Simulation summary

Calculations on Hf2TiSnS6Se2 (space group Cm) with HSE06+D3(BJ) (remark: doubtful: it includes the strain energy of another functional's geometry) yield a HfTiS3Se–HfSnS3Se mixing energy (Pm endmembers as reference) of 18.73 meV per atom.
With vdW-DF2, we obtain for Cd substituting for Al (site 3 of 6) in Al4As3Sb (space group Cm) (1 in 24) a calculated largest energy gap near the Fermi level of 1.150 eV and a calculated E_LUMO − E_HOMO of 0.000 eV.